Computed values

Compound, Case, Functional, Remark, Result
an adlayer of BH on Rh(211), 1.07 nm² cell, r2SCAN+rVV10//rev-vdW-DF2, the surface itself rearranges; the slab's lower magnetic state isn't used, "ΔE_f per adsorbate at 23.4 nm^-2 vs. BH3(g) and H2(g), mean -1.62 eV"
an adlayer of MoCp on Mo(321), 1.67 nm² cell, RPBE//rev-vdW-DF2, not checked against measurements, "ΔE_f per adsorbate at 0.6 nm^-2 vs. Mo(s), CH4(g), H2(g), mean 5.15 eV; ΔE_f per adsorbate at 1.2 nm^-2 vs. Mo(s), CH4(g), H2(g), mean 5.20 eV; ΔE_f per adsorbate at 1.8 nm^-2 vs. Mo(s), CH4(g), H2(g), mean 5.21 eV; ΔE_f per adsorbate at 2.4 nm^-2 vs. Mo(s), CH4(g), H2(g), mean 5.27 eV; ΔE_f per adsorbate at 3.6 nm^-2 vs. Mo(s), CH4(g), H2(g), mean 5.94 eV; ΔE_f per adsorbate at 4.2 nm^-2 vs. Mo(s), CH4(g), H2(g), mean 6.20 eV"
cyclopentadienyl adsorbates on ruthenium (10-11), A = 1.59 nm², RPBE//rev-vdW-DF2, not checked against measurements, "ΔE_f per adsorbate at 0.6 nm^-2 vs. CH4(g) and H2(g), mean 5.30 eV; ΔE_f per adsorbate at 1.3 nm^-2 vs. CH4(g) and H2(g), mean 5.42 eV; ΔE_f per adsorbate at 1.9 nm^-2 vs. CH4(g) and H2(g), mean 5.54 eV; ΔE_f per adsorbate at 2.5 nm^-2 vs. CH4(g) and H2(g), mean 5.63 eV; ΔE_f per adsorbate at 3.2 nm^-2 vs. CH4(g) and H2(g), mean 5.91 eV; ΔE_f per adsorbate at 3.8 nm^-2 vs. CH4(g) and H2(g), mean 6.27 eV"
Al-terminated Al3Ta(110) with an adlayer of N(CH3)2, A = 1.4 nm², optB88-vdW//rev-vdW-DF2, not checked against measurements, "ΔE_f per adsorbate at θ = 5.7 nm⁻² (ref. CH4(g), NH3(g), H2(g)) 1.17 eV"